Computed values

Compound; System; Method; Remark; E_seg at the most stable site vs. the same site type in bulk RuAl (negative if bound) [eV]
interstitial B at the Σ7 (321)[-111] symmetric tilt grain boundary in CsCl-type RuAl; 1.0 solute atoms per nm²; r2SCAN meta-GGA; not checked against measurements; -1.48